[optB88-vdW//rev-vdW-DF2] elementary step Al(CH3)F2* + * → Al(CH3)F* + F* on Mo(321) (remark: the same calculation in rev-vdW-DF2 missed its lab check): activation energy from the adsorbed reactant = 0.32 eV, apparent activation barrier, referenced to the gas-phase reactant = -2.09 eV
[optB88-vdW//rev-vdW-DF2] elementary step CHCHCCH2O* + * → CHCHCCHO* + H* on Ru(10-15) (remark: the same calculation in rev-vdW-DF2 missed its lab check): activation energy from the adsorbed reactant = 0.61 eV